Computed values

crystal & space group & method & result \\
\hline
Bi$_4$Au$_3$Y$_3$ & I-43d, No. 220 & r2SCAN+rVV10 & distance to the next valence band 0.00 eV \\
AlCuV$_4$C$_2$ & P-6m2, No. 187 & r²SCAN & states at the Fermi level 0.59 per eV per atom \\